First-principles data

- ordered Si0.5Ge0.5 (P63/mmc): r²SCAN DOS at E_F 0.331 states/eV per atom, average Fermi velocity 11.86 10⁵ m/s, total-energy difference E − E_Cm 440.4 meV/atom
- InAs (P63/mmc), under an applied pressure of 4 GPa: SCAN DOS at E_F 0.344 states/eV per atom, average Fermi velocity 8.100 10⁵ m/s
- CaCu5-type LaCu5 (P6/mmm): PW91 DOS at E_F 0.658 states/eV per atom
- beta-NiMn, under an applied pressure of 8 GPa: r²SCAN DOS at E_F 0.564 states/eV per atom, average Fermi velocity 4.332 10⁵ m/s, degree of spin polarisation around E_F -48.77 %, largest local magnetic moment (spin contribution) 3.770 μB
- A15 Mo3Ge (Pm-3n), cell parameters taken from Mo3Pt: LDA DOS at E_F 0.428 states/eV per atom
- ScGe2InTe5 (P3m1): rVV10 DOS at E_F 0.148 states/eV per atom
- ordered In0.5Ga0.5Sb0.5As0.5 (R3m): vdW-DF-C09 DOS at E_F 0.096 states/eV per atom
- Bi2PS3 (P-3m1), at 1 GPa: LDA (remark: doubtful) DOS at E_F 0.498 states/eV per atom